Li4TaN3 [Ibca] by r2SCAN -> centroid of the Li-projected phonon DOS 420 cm⁻¹, centroid of the Ta-projected phonon DOS 185 cm⁻¹, centroid of the N-projected phonon DOS 509 cm⁻¹
CrAsTe [P2₁3, #198] by r2SCAN -> centroid of the Cr-projected phonon DOS 213 cm⁻¹, centroid of the As-projected phonon DOS 165 cm⁻¹, centroid of the Te-projected phonon DOS 126 cm⁻¹
cesium ferrate(VI) [Pnma, #62] by r²SCAN+U -> centroid of the Cs-projected phonon DOS 62 cm⁻¹, centroid of the Fe-projected phonon DOS 369 cm⁻¹, centroid of the O-projected phonon DOS 381 cm⁻¹
ZnMnO3 [R-3] by r²SCAN+U -> centroid of the Zn-projected phonon DOS 174 cm⁻¹, centroid of the Mn-projected phonon DOS 346 cm⁻¹, centroid of the O-projected phonon DOS 472 cm⁻¹